Simulation summary

Lu2SiSe [R-3m] by MACE-MPA-0 (machine-learned potential) → enthalpy of formation -1.23 eV atom⁻¹
gallium aluminum antimonide GaAlSb2 [Pmm2] by PET-OMAD-S+D3(BJ) (machine-learned potential) → enthalpy of formation -0.05 eV atom⁻¹
Sc2SbO2 [I4/mmm] by HSE06 (remark: doubtful: it includes the strain energy of another functional's geometry) → enthalpy of formation -2.76 eV atom⁻¹
ilmenite-type ZnGeO3 [R-3] by r2SCAN → enthalpy of formation -1.79 eV atom⁻¹
PbZnSbF [P4/nmm] by PBEsol → enthalpy of formation -0.83 eV atom⁻¹
SnPd2Te3Se3 [P3m1] by WC (remark: doubtful: it includes the strain energy of another functional's geometry) → enthalpy of formation -0.26 eV atom⁻¹
Cd2SnSSe2 [P-3m1] by PET-MAD-S 1.6 (machine-learned potential) → enthalpy of formation -0.59 eV atom⁻¹
Sc2GaAl3 intermetallic [R-3m] by PET-MAD-S 1.6 (machine-learned potential) → enthalpy of formation -0.56 eV atom⁻¹
copper nickel telluride Cu3NiTe4 [P-43m] by r2SCAN+rVV10 → enthalpy of formation -0.05 eV atom⁻¹
Cu4CoAl5 intermetallic [P4/mmm] by RPA@PBEsol (remark: doubtful: it includes the strain energy of another functional's geometry) → enthalpy of formation -0.23 eV atom⁻¹
Ge2Cd2S3Te [Cm] by PET-MAD-S 1.6 (machine-learned potential) → enthalpy of formation -0.39 eV atom⁻¹
Sc2Au4Cd3 [P-3m1] by LAK (remark: doubtful: it includes the strain energy of another functional's geometry) → enthalpy of formation -0.44 eV atom⁻¹
palladium nickel boride Pd2Ni3B2 [C2/m] by PBEsol → enthalpy of formation -0.28 eV atom⁻¹
Ca2NbO4 [I4/mmm] by PBEsol → enthalpy of formation -2.84 eV atom⁻¹
HfScIr2 intermetallic [Pm-3m] by r2SCAN+rVV10 → enthalpy of formation -1.04 eV atom⁻¹
MnCo2Al3 [P4/mmm] by r2SCAN (remark: doubtful: the cell isn't fully relaxed) → enthalpy of formation -0.46 eV atom⁻¹
magnesium silver aluminum telluride MgAgAlTe3 [Cm] by PBEsol → enthalpy of formation -0.45 eV atom⁻¹
scandium aluminum germanide ScAlGe [Cmcm] by PET-MAD-S 1.6 (machine-learned potential) → enthalpy of formation -0.64 eV atom⁻¹
TaNb3Pt2Si4 [Cm] by GAM (remark: doubtful: it includes the strain energy of another functional's geometry) → enthalpy of formation -1.04 eV atom⁻¹
AgHg2GaS2Se2 [Cm] by SevenNet-0+D3(BJ) (machine-learned potential) → enthalpy of formation -0.31 eV atom⁻¹
La4Pt3Au intermetallic [Pmm2] by BEEF-vdW → enthalpy of formation -1.10 eV atom⁻¹
YNiPb2 intermetallic [Cmcm] by r2SCAN → enthalpy of formation -0.25 eV atom⁻¹
MgMn2SeTe2 [Immm] by PBEsol (remark: not the ground state) → enthalpy of formation -0.30 eV atom⁻¹
Rb3OsSe4 [I4/mmm] by HSE06 (remark: doubtful: it includes the strain energy of another functional's geometry) → enthalpy of formation -0.50 eV atom⁻¹
Mo8Ru intermetallic [I4/mmm] by r2SCAN → enthalpy of formation 0.07 eV atom⁻¹
TeAs2 [P-3m1] by PET-MAD-S 1.6+D3(BJ) (machine-learned potential) → enthalpy of formation 0.04 eV atom⁻¹
PtAu2Fe4 [Cmmm] by PBEsol → enthalpy of formation 0.07 eV atom⁻¹
TaMoRu3Co3 intermetallic [P-4m2] by r2SCAN+rVV10 (remark: doubtful: it includes the strain energy of another functional's geometry) → enthalpy of formation -0.01 eV atom⁻¹
Ca3Bi3As2PS3 [Cm] by r2SCAN+D3(BJ) → enthalpy of formation -1.12 eV atom⁻¹
thallium scandium bismuth sulfide Tl2Sc2Bi2S [I4/mmm] by r2SCAN+rVV10 → enthalpy of formation -0.79 eV atom⁻¹
Hf3TiFe8 [R3m] by PBEsol (remark: doubtful) → enthalpy of formation -0.36 eV atom⁻¹
zirconium ruthenium iron silicide ZrRuFeSi [F-43m] by SevenNet-0 (machine-learned potential) → enthalpy of formation -0.55 eV atom⁻¹